DFT results

r²SCAN gives Mg2Y6N (Fm-3m) a V/N of 27 Å3/atom.

GGA-PBEsol gives Hf2RuAl3 (P6_3/mmc) (uniaxial [11-20] strain of +3.6%) a V/N of 17 Å3/atom.